First-principles data

Calculations on the (111) surface of NiRh2InB in P4/mmm (no spin) with DFT (r2SCAN) yield a work function Φ of 4.9 eV.
With r2SCAN+rVV10, we obtain for NbTe3(100) in P21/m a work function Φ of 4.7 eV.